{"formula": "GeSe₂", "sg": "Fdd2", "xc": "r²SCAN", "powder d [pm/V]": 29.5, "largest d with pump and harmonic polarised alike [pm/V]": 52.4, "Miller ratio [pm/V]": 0.221}